Calculated properties

According to optB88-vdW, Cs2AgAuCl6 (I4/mmm) (+2.4% uniaxial strain along [001]) has a calculated smallest direct gap of 0.672 eV. According to GW (G₀W₀@HSE06), HgAgKS₂ (C2/m) (under biaxial strain of -1.5% in the (010) plane) has a calculated band gap of 1.52 eV.